Calculated properties

With rev-vdW-DF2, we obtain for O/β-Mo2N(001) (atomic adlayer, Mo/N-terminated substrate) (1.08 nm² cell) (remark: not checked against measurements; the surface itself rearranges) an average formation energy per adsorbate at a coverage of 13.0 nm⁻², relative to gas-phase O2 of -2.89 eV.
Calculations on the reaction MoHCl3* + H* → MoCl3* + H2* on Mo(110) with optB88-vdW//rev-vdW-DF2 (remark: this method puts whole depositions too far uphill) yield a ΔE_r (each adsorbed species calculated separately) of 1.50 eV.
Calculations on a free-standing (101) film of 6 cation layers cut from polar orthorhombic (Pca21) HfO2 (polar axis c, with 1 × (OH⁻ added on the positive face and H⁺ added on the negative face) per 36 Å² cell) with one-shot HSE06 on r2SCAN+rVV10 orbitals and geometries (remark: not checked against measurements) yield a surface energy σ (mean of both faces, relative to the crystal and free H2O at 0 K) of 1.25 J m-2, an E_rel w.r.t. monoclinic P21/c bulk and H2O(g) at 0 K of 546.3 meV per cation, a bulk energy of the parent phase with respect to monoclinic P21/c bulk of 71.9 meV per cation and a formation energy per pair of surface charges from the clean film and H2O (negative when energetically favoured) of -3.089 eV.
Calculations on a Ga atom (bonded to 4 O; 3.48 Å from the defect) at interstitial H (charge +1; as a hydroxyl; nearest metals Zn at 2.3 Å, Ga at 2.4 Å, In at 2.5 Å, In at 2.8 Å and Zn at 3.0 Å) in amorphous phase of InGaZnO4 (3 K/ps quench) with r2SCAN meta-GGA (remark: such values missed their lab check; a learned potential made the glass; includes a lasting rearrangement of the glass) yield a ⁷¹Ga QCC (C_Q) of 7.0 MHz and an EFG asymmetry parameter η of 0.30.
Calculations on carbon at the coincidence-lattice interface between the (111) face of Rh and the (001) face of TiN (one solute atom per 1.00 nm², matched at 16:11 surface cells, rotated by 4.3°, TiN strained by 2.4% and -0.8%) with r2SCAN meta-GGA (remark: not checked against measurements; an idealized interface, with no sites tried inside the TiN; the host has moments that may be an artifact) yield an energy to move a solute from an interstitial site in bulk Rh to the TiN fracture surface (negative if bound) of 1.33 eV.
Calculations on the aqueous conversion of [CrF(H2O)5]⁺ (octahedral, quintet) to [CrF(H2O)3]⁺ (square planar, quintet) (balanced by liquid water) with LC-ωPBE-D3(BJ)/SMD//B3LYP-D4 with no outer waters (remark: not checked against measurements) yield a ΔG°(25 °C) of -7.2 kJ mol⁻¹.
With r2SCAN+rVV10, we obtain for a gain peak (mostly the rock of CH3 bonded to C; the higher in wavenumber of 2 such) in the infrared difference spectrum (after less before, reacting groups only, field normal to the surface, 20 cm-1 line width) of the step Hf(NEtMe)4 → Hf(NEtMe)3* + NEtMe* on Si3N4(0001) (β phase, clean surface) (1.5 nm² cell) (remark: such values missed their lab check in r2SCAN+rVV10; the product may have lower forms) a wave number (harmonic) of 1219 cm^-1.
Calculations on SiH4 on unpassivated C54-TiSi2(001) (coverage 0.64 per nm², intact) with rev-vdW-DF2 (remark: the thin slab distorts; the surface is metastable, as it has a lower form) yield a shortest interfacial Si-Ti bond, adsorbate Si to substrate Ti of 2.66 Å.
Calculations on H atom transfer from adsorbed SiHCl2 to the Si-terminated Mo5Si3(110) surface, leaving SiCl2* with r2SCAN+rVV10//rev-vdW-DF2 (remark: the same calculation in rev-vdW-DF2 missed its lab check) yield an intrinsic activation energy of the surface step, from the adsorbed reactant of 0.77 eV.
Calculations on the reaction SiHCl3(g) → SiHCl2* + Cl* (dissociative adsorption) at two neighbouring atoms of a step's edge (bare Si and bare Si) on H-covered 4H-SiC(000-1) with bilayer steps, apart from the reacting sites (2.62 nm² cell) with r2SCAN+rVV10 (remark: a structure isn't fully relaxed; its electronic state is in doubt) yield a ΔZPE of the transition state relative to the separated reactants of -0.02 eV, a zero-point energy correction to the adsorption energy before reaction of 0.01 eV and a ZPE contribution to the overall reaction energy, from the separated reactants to the product of 0.05 eV.
Calculations on an O atom (bonded to 1 In, 1 Ga and 2 Zn at 1.83 to 2.27 Å) in amorphous mixed oxide of indium, gallium and zinc in the atomic proportions 3:1:2 (defect-free, quenched sample 7) with r2SCAN with semicore states (remark: such values missed their lab check; a learned potential made the glass) yield an electric quadrupole coupling constant C_Q of the O-17 nucleus of -2.64 MHz.
Calculations on monoclinic (P21/c) HfO2 with Ca on 3.12% of the cation sites and compensating vacancies on 1.56% of the O sites (clamped to the polar phase's (111) plane at +1% biaxial strain, in its own lowest orientation, one quasi-random Hf31CaO63 cell) with r2SCAN+rVV10 yield an ECN(Ca) of 5.8, a mean Ca bond length of 2.266 Å, an ECN(Hf) of 6.6, a mean Hf bond length of 2.116 Å, an ECN(O) of 3.4 and a mean O bond length of 2.115 Å.
With HSE06 on r2SCAN geometries, we obtain for an O atom (bonded to 3 In and 1 Zn at 2.01 to 2.22 Å) in amorphous In-Ga-Zn oxide (In:Ga:Zn = 5:1:3) (defect-free, quenched sample 3) (remark: such values missed their lab check; a learned potential made the glass) an electric quadrupole coupling constant C_Q of the O-17 nucleus of 1.77 MHz.
Calculations on gaseous CH3NCH2CH2CH3 with ωB97M-V//ωB97X-D3(BJ) (remark: not checked against measurements) yield an adiabatic electron affinity (AEA) of 0.61 eV.
Calculations on gaseous SiH3(CH2Ph) (name: (benzyl)silane) with CCSD(T)//ωB97X-D3(BJ) (remark: not checked against measurements) yield a vertical ionization potential of 8.79 eV and an adiabatic ionization energy of 8.47 eV.
With PBEsol + Kubo-Greenwood, we obtain for randomly distributed substitutional Al on Ta sites in Ta [Im-3m] (12.0 per 100 lattice sites, atoms at rest, averaged over directions) (remark: not checked against measurements) a ρ_0 of 58.6 μΩ cm and a specific residual resistivity of the defects ρ_0/c of 4.9 μΩ cm per % of sites.
Calculations on diffusion of the Si vacancy along the coincidence interface of C54 TiSi2(001) with bcc Ta(110) (matched at 6:15 surface cells, rotated by 10.7°, Ta strained by 1.6% and 0.2%, with a the shortest axis and c the longest) with DFT (PBEsol) (remark: the same calculation in r2SCAN missed its lab check; an idealized interface) yield an energy change on moving the defect from bulk TiSi2 to the boundary (negative if energetically favourable) of -2.07 eV.
With rev-vdW-DF2//r2SCAN+rVV10, we obtain for the reaction Hf(NEtMe)4 → Hf(NEtMe)3* + NEtMe* (Hf(NEtMe)4 = tetrakis(ethylmethylamido)hafnium) at a full inhibitor layer of 3-hexyne (bound by hexyne → C6H9* + ½ H2; 3.2 per nm²) on bare ruthenium(0001) (1.57 nm² cell) (remark: not checked against measurements; from a constrained structure, not a true saddle; the inhibitors move aside, over an unknown barrier) a ΔE_TS (vs. separated reactants) of 4.13 eV, a barrier height measured from the adsorbed state of 4.83 eV and a transition-state destabilization by the inhibitor (positive if raised), inhibited minus uninhibited surface at their respective best sites of 6.45 eV.
With LAK on r2SCAN geometries, we obtain for an In atom (bonded to 6 O; 2.80 Å from the defect) at interstitial H (charge -1; as a hydroxyl; nearest metals In at 2.5 Å, Zn at 2.7 Å, In at 2.8 Å, In at 2.8 Å and In at 3.1 Å) in amorphous mixed oxide of indium, gallium and zinc in the atomic proportions 2:1:3 (remark: such values missed their lab check, which had only other elements; a learned potential made the glass; it may ionize in a larger cell; metals trap two of the electrons, and in HSE06 such forms are almost never as stable as charge +1; includes a lasting rearrangement of the glass) a ¹¹⁵In quadrupolar coupling constant C_Q of 219 MHz.
Calculations on an F atom (bonded to Hf; F-Hf 1.88 Å; one of 3 alike) of intact adsorbed HfF4 on (2×1)-reconstructed Si(100) surface with each dimer atom capped by one Cl (coverage 0.85 per nm²) with HSE06 ΔSCF on r2SCAN+rVV10 geometries (remark: not checked against measurements; at best metastable, as a reacted form is lower) yield a ΔBE(F 1s) vs. F bonded to Hf in HfF4(g) of -2.17 eV.
With DFT (PBEsol), we obtain for rutile TiO2 with 2 Ga for Ti and 1 O vacancy in 8 formula units (lowest arrangement found, stress-free, space group P1) (remark: not checked against measurements) a calculated band gap of 2.07 eV.
With a collision-limit estimate on ωB97M-V//PBE0-D3(BJ), we obtain for the gas-phase reaction SnCl2(AsH3) → SnCl2 + AsH3 (remark: not checked against measurements) a common logarithm of an upper bound on the high-pressure-limit rate constant in s⁻¹ at 200 °C of 13.0.
With LAK on r2SCAN geometries, we obtain for an In atom (with a share of the trapped electrons; neighbours O at 2.11, 2.17, 2.33, 2.37 and 2.44 Å; nearest metal Ga at 2.60 Å; 2.51 Å from the defect) at interstitial H (charge -1; as a hydroxyl; nearest metals In at 2.4 Å, In at 2.5 Å, In at 2.6 Å, Ga at 2.8 Å and In at 3.1 Å) in a-In-Ga-O (cation ratio In:Ga = 2:1) (remark: such values missed their lab check, which had only other elements; a learned potential made the glass; the structure isn't a minimum in HSE06; it may ionize in a larger cell; metals trap two of the electrons, and in HSE06 such forms are almost never as stable as charge +1) a ¹¹⁵In quadrupolar coupling constant C_Q of 276 MHz and an EFG asymmetry parameter η of 0.43.
Calculations on a free-standing (111) nanofilm (thickness 0.75 nm) of Mo3Al [Pm-3n] (11 atomic layers, both faces Al-terminated, 300 K, current along [10-1]) with RPBE on rescaled r2SCAN geometries (remark: not checked against measurements) yield a ballistic conductance per unit width for a Fermi level shift of -0.2 eV of 2.69 G₀/nm, a ballistic conductance per unit width for a Fermi level shift of -0.1 eV of 2.26 G₀/nm, a ballistic conductance per unit width for a Fermi level shift of +0.1 eV of 3.08 G₀/nm and a ballistic conductance per unit width for a Fermi level shift of +0.2 eV of 2.69 G₀/nm.
With PBE0-D3(BJ)//ωB97X-D3(BJ) (ωB97X-V for some structures), we obtain for the product complex of the gas-phase abstraction ReF6 + H → ReF5 + HF (triplet) (remark: not checked against measurements; strong spin-orbit coupling is left out) a 298 K enthalpy referenced to the isolated reactants of -226.6 kJ mol⁻¹.
Calculations on a Zn atom (bonded to 4 O at 1.93 to 2.09 Å) (the lower in coupling of 2 such) in amorphous In-Ga-Zn oxide (In:Ga:Zn = 1:1:2) (defect-free, quenched sample 6) with r2SCAN with semicore states (remark: such values missed their lab check; a learned potential made the glass) yield a ⁶⁷Zn quadrupolar coupling constant C_Q of 19.0 MHz.
Calculations on gaseous BiI (name: bismuth monoiodide) with r2SCAN-D4//ωB97X-D3(BJ) (remark: not checked against measurements; a ground state's spin is unsure; probably a little low, as the bonds to iodine come out too short) yield a vertical detachment energy of the anion of 1.64 eV.
With r2SCAN+rVV10, we obtain for TiBr4 adsorbed on Si0.5Ge0.5(100)-(2×1), with one H on each dimer atom (coverage 0.82 per nm², intact) (remark: one random arrangement of the alloy) a sum of the net atomic Bader charges over the adsorbate of -0.02 e and a change in vacuum level on adsorption of 0.01 eV.
Calculations on ZnO (P63mc) with Ti on 2.78% of the Zn sites (1.2×10²¹ cm⁻³) (periodic array of neutral dopants, at the undoped r2SCAN lattice, no spin-orbit coupling) with TASK on r2SCAN geometries (remark: not checked against measurements; dopant states pin the Fermi level, so the carrier count is an estimate) yield a cell volume times rms matrix element of the dopant potential between conduction states separated by 0.60 Å⁻¹ and lying 1.05 eV from the band edge of 32 eV Å³.
With r2SCAN-D4//ωB97X-D3(BJ), we obtain for the gas-phase dissociative ionization e⁻ + TiF4(py) → TiF3(py)⁺ + F + 2 e⁻ (py: pyridine) (remark: not checked against measurements) a reaction threshold energy from thermochemistry at 0 K of 11.95 eV.
Calculations on gaseous SiH2(OEt)2⁺ (doublet, cation of: diethoxysilane) with ωB97X-D3(BJ) yield a central atom–ligand distance d(Si–H) of 1.475 Å, a minimum center–ligand bond length r(Si–O) of 1.602 Å, a maximum centre-to-ligand Si–O distance of 1.761 Å, a hydrogen–silicon–hydrogen angle of 115 deg, a smallest ∠(H–Si–O) of 100 deg and a ∠(H–Si–O)_max of 117 deg.
With B2GP-PLYP-D3(BJ)//ωB97X-D3(BJ), we obtain for the gas-phase dissociative electron attachment e⁻ + SbH2(OiPr) → SbH(OiPr) + H⁻ (remark: not checked against measurements) a reaction threshold energy from thermochemistry at 0 K of 2.12 eV.